{"compound": "Cd2OS", "space_group": "P3m1", "method": "r2SCAN meta-GGA", "shear modulus [GPa]": 14.9, "Young's modulus [GPa]": 41.9, "Poisson ratio": 0.41, "mass per unit volume [g cm⁻³]": 5.53, "K [GPa]": 74.7, "universal anisotropy index A^U": 1.3}
{"compound": "hafnium oxysulfate", "space_group": "C2/c, monoclinic", "method": "r2SCAN meta-GGA", "mh* along [10−1] [m_0]": 1.5}